Simulation summary

Crystal	Space group	Functional	Result
Sc2GeTe	R-3m	DFT-r2SCAN	heat of formation -1.18 eV atom⁻¹
ScTe2	Cmcm	r²SCAN+rVV10	absorption cross section per particle volume (C_abs/V) for a small sphere immersed in water, 400 to 700 nm 12 μm²/μm³; absorption cross section per particle volume (C_abs/V) for a small sphere immersed in water, 700 to 1350 nm 4.1 μm²/μm³
SrMg2InSn	I4mm	DFT-r2SCAN	average Bader charge of Sr 1.39 e; average Bader charge of Mg 1.40 e; average Bader charge of In -1.99 e; average Bader charge of Sn -2.20 e
Na3Ce2PuTe6	C2/m	r²SCAN+rVV10	spin splitting between the valence band edges 0.80 eV; opposite-spin conduction band edge above the CBM 0.72 eV